DFT results

Compound, Space group, System, Theory, Remark, Result
ζ-diniobium pentoxide, -, Cl_i defect, r2SCAN with HSE06 band edges, a lower state may be missing; a further charge may be stable, highest stable charge 5 e; lowest stable charge -1 e
monoclinic zirconium(IV) oxide, "P2_1/c, No. 14", Nb_Zr defect, DD-RSH-CAM, this method missed its lab check, highest stable charge 1 e; lowest stable charge -1 e
α-gallium sesquioxide, -, F_i defect, DFT-HSE06, a lower state may be missing; a further charge may be stable; this method missed its lab check, highest stable charge 3 e; lowest stable charge -1 e
4H-carborundum, -, Ni_i defect, r2SCAN with HSE06 band edges, a lower state may be missing; a further charge may be stable; a charge may not be stable, highest stable charge 2 e
elemental silicon (Si), -, Ag_i defect, r2SCAN with HSE06 band edges, a lower state may be missing, highest stable charge 1 e; lowest stable charge 0.00 e
bromellite (beryllium monoxide), -, F_i defect, r2SCAN with HSE06 band edges, a lower state may be missing; a further charge may be stable, highest stable charge 1 e; lowest stable charge -1 e
zinc-blende GeSi, "F-43m, No. 216", F_Ge defect, r2SCAN with HSE06 band edges, -, highest stable charge 1 e; lowest stable charge -1 e
germanium (Ge), -, Mn_Ge defect, r2SCAN with HSE06 band edges, a further charge may be stable; this method missed its lab check, highest stable charge 0.00 e; lowest stable charge -1 e